Calculated properties

Task: estimate the r²SCAN+rVV10 result for Ag2PtPd (space group P4/mmm).
Answer: DOS within ~0.2 eV of E_F 0.467 states/eV per atom and average electron speed at the Fermi level 6.972 10⁵ m/s

Task: estimate the MACE-MPA-0 (machine-learned potential) result for AgAlGeO4 (space group I-4).
Answer: softest optical mode frequency at q = 0 (negative if unstable) 58.25 1/cm